At the RPBE on rescaled r2SCAN geometries level, the Cu-Cu pair (Cu on Ru's site) in RuAl (Pm-3m) (CsCl type structure, 108-site supercell, 4.21 Å apart, on lattice sites 4.22 Å apart, sharing 4 host neighbours) (remark: not checked against measurements) shows a pair binding energy (positive when binding is favorable) of -0.015 eV.
According to PBEsol on rescaled r2SCAN geometries, the C-O pair (C off-centre on a vacant Ni site and O off-centre on a vacant Ni site) in NiSi (#62) (MnP-type, supercell with 96 lattice sites) (remark: not checked against measurements; may include binding to the vacancies beside the guests; the two sharing one site, which wasn't tried, may be lower; the interaction reaches far, so further shells and periodic images may matter) has a binding energy of the lowest-energy configuration found (positive = attractive) of 1.263 eV.
According to rev-vdW-DF2 on r2SCAN+rVV10 geometries, lone zinc adatom on suspended monolayer 1H-MoTe₂ with one oxygen dopant replacing an Te atom of the upper face (remark: the same calculation in r2SCAN+rVV10 missed its lab check) has an Eb at the lowest-energy site, relative to the free atom (positive = bound) of 0.38 eV, an energy at the penetration transition state, referenced to the free atom of 2.36 eV, a ΔE at the most stable site, relative to an adatom on the defect-free sheet of -0.24 eV and an energy relative to an adatom on the pristine sheet at the transition state for passing through of 2.50 eV.
According to DFT (r2SCAN), the B-H pair (interstitial B and interstitial H) in Mo (#229) (108-site cell, pair separation 3.88 Å, no common host neighbours, B with 6 and H with 4 Mo neighbours) (remark: not checked against measurements) has a pair binding energy (positive when binding is favorable) of 0.068 eV.
At the RPBE on rescaled r2SCAN geometries level, the F-H pair (F off-centre on a vacant Ru site and interstitial H) in Ru (P63/mmc) (96-site supercell) (remark: not checked against measurements; may include binding to the vacancy beside F; the interaction reaches far, so further shells and periodic images may matter) shows a binding energy of the lowest-energy configuration found (positive = attractive) of 0.417 eV.
At the HSE06+rVV10 on r2SCAN+rVV10 geometries level, one Zr atom on free-standing monolayer 1H-WS2 with O in place of one S of the upper face (remark: the same calculation in r2SCAN+rVV10 missed its lab check; a lower state that displaces an atom of the sheet isn't counted) shows an Eb at the lowest-energy site, relative to the free atom (positive = bound) of 3.67 eV and a ΔE at the most stable site, relative to an adatom on the defect-free sheet of -1.33 eV.
At the RPBE-D3(0) on r2SCAN+rVV10 geometries level, one Br atom + pristine monolayer graphene (free-standing) (remark: barely checked against measurements; may not be converged) shows a binding energy Eb at the lowest-energy site (with respect to the isolated atom, positive for binding) of 0.80 eV and an adsorption energy referenced to ½ Br₂, at the deepest site of 0.31 eV.
According to rev-vdW-DF2 on r2SCAN+rVV10 geometries, one C atom on free-standing monolayer 1H-MoS2 with one S vacancy in the upper face (remark: barely checked against measurements; a lower site may be missing) has a binding energy Eb at the lowest-energy site (with respect to the isolated atom, positive for binding) of 6.95 eV.
At the PBEsol on rescaled r2SCAN geometries level, the Ir-N pair (Ir on Cu's site and interstitial N) in Cu (#225) (1.95 Å pair in a 108-site cell, 4 host atoms common to both first shells, N–Cu coordination number 5) (remark: not checked against measurements; may not be converged with the k-mesh) shows a pair binding energy (positive when binding is favorable) of 0.023 eV.
According to DFT (r2SCAN), the Mn-C pair (Mn on Co's site and interstitial C) in Co (Fm-3m) (108-site supercell, 3.96 Å apart, sharing 1 host neighbour, C beside 6 Co, antiparallel moments) (remark: not checked against measurements; r2SCAN overstates cobalt's moment) has a pair binding energy (positive when binding is favorable) of -0.010 eV.
According to HSE06+rVV10 on r2SCAN+rVV10 geometries, a single Y atom adsorbed on a free-standing 1H-MoS₂ monolayer containing one substitutional Re at one Mo site (remark: the same calculation in r2SCAN+rVV10 missed its lab check; a lower state that displaces an atom of the sheet isn't counted) has an Eb at the lowest-energy site, relative to the free atom (positive = bound) of 3.39 eV and a ΔE at the most stable site, relative to an adatom on the defect-free sheet of -0.80 eV.
At the RPBE on rescaled r2SCAN geometries level, the O-O pair (interstitial O) in Al (Fm-3m) (108-site supercell, 3.35 Å apart, sharing no host neighbours, each O beside 4 Al) (remark: not checked against measurements; may not be converged with the k-mesh) shows a pair binding energy (positive when binding is favorable) of 0.035 eV.
At the RPBE-D3(0) on r2SCAN+rVV10 geometries level, one C atom on free-standing graphene with a six-carbon vacancy (one hexagon) functionalized with 6 H atoms, one per rim carbon (remark: barely checked against measurements; a lower site may be missing; a lower state that displaces an atom of the sheet isn't counted) shows a binding energy Eb at the lowest-energy site (with respect to the isolated atom, positive for binding) of 3.93 eV and an energy of the deepest site relative to adsorption on the pristine sheet of -2.80 eV.
At the rev-vdW-DF2 on r2SCAN+rVV10 geometries level, one Re atom on free-standing monolayer 1H-WSe2 with one Se vacancy in the upper face (remark: the same calculation in r2SCAN+rVV10 missed its lab check) shows an Eb at the lowest-energy site, relative to the free atom (positive = bound) of 4.81 eV, an energy at the penetration transition state, referenced to the free atom of -2.57 eV, a ΔE at the most stable site, relative to an adatom on the defect-free sheet of -3.86 eV and an energy relative to an adatom on the pristine sheet at the transition state for passing through of -1.62 eV.
At the RPBE on r2SCAN+rVV10 geometries level, Re single atom on defective free-standing 1H-WS₂ monolayer with a four-atom vacancy (1 W + 3 neighbouring S) cut from the upper side (remark: the same calculation in r2SCAN+rVV10 missed its lab check) shows an Eb at the lowest-energy site, relative to the free atom (positive = bound) of 7.83 eV and a ΔE at the most stable site, relative to an adatom on the defect-free sheet of -7.39 eV.
According to RPBE on r2SCAN+rVV10 geometries, lone bismuth adatom on suspended monolayer 1H-MoSe₂ with one oxygen dopant replacing an Se atom of the upper face (remark: the same calculation in r2SCAN+rVV10 missed its lab check) has an Eb at the lowest-energy site, relative to the free atom (positive = bound) of -0.06 eV, an energy at the penetration transition state, referenced to the free atom of 5.46 eV, a ΔE at the most stable site, relative to an adatom on the defect-free sheet of 0.02 eV and an energy relative to an adatom on the pristine sheet at the transition state for passing through of 5.42 eV.
According to RPBE-D3(0) on r2SCAN+rVV10 geometries, a single boron atom on a pristine suspended single-layer 1H-WSe₂ membrane (remark: barely checked against measurements; a lower site may be missing) has a binding energy Eb at the lowest-energy site (with respect to the isolated atom, positive for binding) of 3.08 eV.
At the HSE06+rVV10 on r2SCAN+rVV10 geometries level, lone hafnium atom on a free-standing one-layer 1T-HfSe₂ membrane with two Se vacancies, one in each face and as near each other as possible (remark: the same calculation in r2SCAN+rVV10 missed its lab check; the empty opening is metastable) shows an Eb at the lowest-energy site, relative to the free atom (positive = bound) of 5.28 eV, an energy at the penetration transition state, referenced to the free atom of -4.03 eV, a ΔE at the most stable site, relative to an adatom on the defect-free sheet of -0.79 eV and an energy relative to an adatom on the pristine sheet at the transition state for passing through of 0.46 eV.
According to PBEsol on rescaled r2SCAN geometries, the H-O pair (interstitial H and O off-centre on a vacant Ni site) in NiAl (Pm-3m) (CsCl type structure, 108-site supercell, 2.47 Å apart, sharing 2 host neighbours, H beside 2 Ni and 2 Al, O beside 4 Al and 1 Ni) (remark: not checked against measurements; the lone H has another site of nearly the same energy; may include binding to the vacancy beside O) has a pair binding energy (positive when binding is favorable) of 0.086 eV.
At the DFT (r2SCAN) level, the Ti-O pair (Ti on Nb's site and interstitial O) in Nb (#229) (3.69 Å pair in a 108-site cell, 2 host atoms common to both first shells, O–Nb coordination number 6) (remark: not checked against measurements) shows a pair binding energy (positive when binding is favorable) of 0.002 eV.
According to HSE06+rVV10 on r2SCAN+rVV10 geometries, Sc single atom + V_Se(top) in free-standing 1T-HfSe₂ monolayer (remark: the same calculation in r2SCAN+rVV10 missed its lab check; a site away from the opening is lower) has an Eb at the lowest-energy site, relative to the free atom (positive = bound) of 3.72 eV and a ΔE at the most stable site, relative to an adatom on the defect-free sheet of -0.17 eV.
According to HSE06+rVV10 on r2SCAN+rVV10 geometries, lone cesium adatom on suspended monolayer 1H-WSe₂ with one oxygen dopant replacing an Se atom of the upper face (remark: the same calculation in r2SCAN+rVV10 missed its lab check) has an Eb at the lowest-energy site, relative to the free atom (positive = bound) of 2.03 eV, an energy at the penetration transition state, referenced to the free atom of 8.18 eV, a ΔE at the most stable site, relative to an adatom on the defect-free sheet of -0.61 eV and an energy relative to an adatom on the pristine sheet at the transition state for passing through of 9.59 eV.
According to PBEsol on rescaled r2SCAN geometries, the Cl-O pair (Cl off-centre on a vacant Ir site and O off-centre on a vacant Ir site) in Ir (Fm-3m) (108-site supercell, 2.69 Å apart, on lattice sites 2.72 Å apart, sharing no host neighbours, Cl beside 4 Ir, O beside 3 Ir) (remark: the same calculation in r2SCAN missed its lab check on indium's pairs in Cu and Ag; may include binding to the vacancies beside the guests; the interaction reaches far, so further shells and periodic images may matter) has a pair binding energy (positive when binding is favorable) of 1.740 eV.
At the RPBE on r2SCAN+rVV10 geometries level, lone vanadium atom on a free-standing one-layer 1T-PtS₂ membrane with two S vacancies, one in each face and as near each other as possible (remark: the same calculation in r2SCAN+rVV10 missed its lab check; the empty opening is metastable; a lower state that displaces an atom of the sheet isn't counted) shows an Eb at the lowest-energy site, relative to the free atom (positive = bound) of 4.28 eV.
At the r2SCAN+rVV10 level, one F atom on free-standing graphene with a divacancy rebuilt as three pentagons and three heptagons (remark: barely checked against measurements) shows a binding energy Eb at the lowest-energy site (with respect to the isolated atom, positive for binding) of 2.94 eV, an adsorption energy referenced to ½ F₂, at the deepest site of -2.10 eV and an energy of the deepest site relative to adsorption on the pristine sheet of -1.43 eV.
According to r2SCAN+rVV10, a single V atom adsorbed on a free-standing 1H-MoS₂ monolayer containing one substitutional Nb at one Mo site (remark: this method missed its lab check) has an Eb at the lowest-energy site, relative to the free atom (positive = bound) of 3.79 eV, an energy at the penetration transition state, referenced to the free atom of 0.00 eV, a most favourable site energy per V atom relative to bulk V of 1.12 eV, a relative energy of the pass-through transition state (zero: V atom in its bulk) of 4.91 eV, a ΔE at the most stable site, relative to an adatom on the defect-free sheet of -1.35 eV and an energy relative to an adatom on the pristine sheet at the transition state for passing through of 2.44 eV.
According to RPBE on r2SCAN+rVV10 geometries, lone cesium adatom on suspended monolayer 1H-MoSe₂ with one oxygen dopant replacing an Se atom of the upper face (remark: the same calculation in r2SCAN+rVV10 missed its lab check) has an Eb at the lowest-energy site, relative to the free atom (positive = bound) of 1.47 eV, an energy at the penetration transition state, referenced to the free atom of 8.92 eV, a ΔE at the most stable site, relative to an adatom on the defect-free sheet of -0.47 eV and an energy relative to an adatom on the pristine sheet at the transition state for passing through of 9.92 eV.
According to HSE06+rVV10 on r2SCAN+rVV10 geometries, lone calcium atom on a free-standing one-layer 1T-HfS₂ membrane with two S vacancies, one in each face and as near each other as possible (remark: the same calculation in r2SCAN+rVV10 missed its lab check) has an Eb at the lowest-energy site, relative to the free atom (positive = bound) of 3.11 eV, an energy at the penetration transition state, referenced to the free atom of -0.87 eV, a ΔE at the most stable site, relative to an adatom on the defect-free sheet of 0.13 eV and an energy relative to an adatom on the pristine sheet at the transition state for passing through of 2.37 eV.
At the HSE06-D3(BJ) on r2SCAN+rVV10 geometries level, one N atom on free-standing monolayer 1H-MoS2 with O in place of one S of the upper face (remark: barely checked against measurements) shows a binding energy Eb at the lowest-energy site (with respect to the isolated atom, positive for binding) of 1.19 eV.
According to rev-vdW-DF2 on r2SCAN+rVV10 geometries, one Hf atom on free-standing monolayer 1H-MoTe2 with O in place of one Te of the upper face (remark: the same calculation in r2SCAN+rVV10 missed its lab check; the atom pulls one of the sheet's from its place) has an Eb at the lowest-energy site, relative to the free atom (positive = bound) of 5.76 eV and a ΔE at the most stable site, relative to an adatom on the defect-free sheet of -3.91 eV.
At the r2SCAN+rVV10 level, lone Ca atom on a substrate-free pristine GaS single layer (remark: this method missed its lab check) shows an Eb at the lowest-energy site, relative to the free atom (positive = bound) of 1.80 eV, an energy at the penetration transition state, referenced to the free atom of 0.63 eV, a most favourable site energy per Ca atom relative to bulk Ca of 0.43 eV and a relative energy of the pass-through transition state (zero: Ca atom in its bulk) of 2.87 eV.
According to r2SCAN+rVV10, one In atom on free-standing pristine monolayer 1H-MoS2, at 4% biaxial tension (remark: this method missed its lab check) has an Eb at the lowest-energy site, relative to the free atom (positive = bound) of 2.03 eV, an energy at the penetration transition state, referenced to the free atom of 2.53 eV, a most favourable site energy per In atom relative to bulk In of 0.62 eV and a relative energy of the pass-through transition state (zero: In atom in its bulk) of 5.18 eV.